Computed values

At the DFT-PBE level, a sheet of In6TeSSe4 (+3.2% uniaxial strain in its plane, at right angles to a shortest lattice vector, other dimensions held) (remark: doubtful) shows an ionization potential of 5.76 eV.